## bare Ge(100) p(2×2) surface with tilted dimers, Sn atom (in C6H18N3Sn; bonded to 3 N) of reacted Sn(NMe2)4 (split into C6H18N3Sn (on Ge) and C2H6N (on Ge)), surface coverage 0.78 nm⁻²
r2SCAN+rVV10 results
remark: other products may be lower
shortest bond length Sn-N: 2.07 Å
longest bond length Sn-N: 2.41 Å
height above the adsorbate-free surface's top heavy atom: 2.3 Å

## AlN(10-10) fully covered with Al-NH2 and N-H groups (one NH2 per top Al, one H per top N), Sn atom (in C6H18N3Sn; bonded to 3 N, and to 2 N of the surface) of the adsorbed product of the step N-H* + Sn(NMe2)4 → N-Sn(NMe2)3* + HNMe2, surface coverage 1.08 nm⁻²
r2SCAN+rVV10 results
remark: the product may have lower forms
shortest bond length Sn-N: 2.06 Å
longest bond length Sn-N: 2.11 Å
shortest bond length Sn-N (to the surface): 2.06 Å
longest bond length Sn-N (to the surface): 2.42 Å
height above the adsorbate-free surface's top heavy atom: 1.5 Å

## clean (10-10) surface of wurtzite ZnO, Sn atom (in C6H18N3Sn; bonded to 3 N, and to 2 O of the surface) of the adsorbed product of the step Sn(NMe2)4 → Sn(NMe2)3* + NMe2*, surface coverage 0.75 nm⁻²
r2SCAN+rVV10 results
remark: the product may have lower forms
shortest bond length Sn-N: 2.05 Å
longest bond length Sn-N: 2.21 Å
bond length Sn-O (to the surface): 2.09 Å
height above the adsorbate-free surface's top heavy atom: 1.6 Å

## α-cristobalite SiO2(101) with 4.9 single silanols per nm², Sn atom (in C8H21N2Sn; bonded to 2 N and C, and to O of the surface) of the adsorbed product of the step O-H* + Sn(tBu)(NMe2)3 → O-Sn(tBu)(NMe2)2* + HNMe2, coverage 0.61 per nm²
r2SCAN+rVV10 results
remark: the product may have lower forms
shortest bond length Sn-N: 2.06 Å
longest bond length Sn-N: 2.07 Å
bond length Sn-C: 2.20 Å
bond length Sn-O (to the surface): 1.97 Å
height above the adsorbate-free surface's top heavy atom: 1.6 Å

## bare NiSi (010) substrate (Pnma axes, b < a, c), Sn atom (bonded to 4 N, and to Si and Ni of the surface) of intact adsorbed Sn(NMe2)4, surface coverage 0.44 nm⁻²
r2SCAN+rVV10 results
remark: the thin slab distorts; the surface is metastable, as it has a lower form; at best metastable, as a reacted form is lower
shortest bond length Sn-N: 2.06 Å
longest bond length Sn-N: 2.37 Å
bond length Sn-Si (to the surface): 2.70 Å
bond length Sn-Ni (to the surface): 2.90 Å
height above the adsorbate-free surface's top heavy atom: 2.5 Å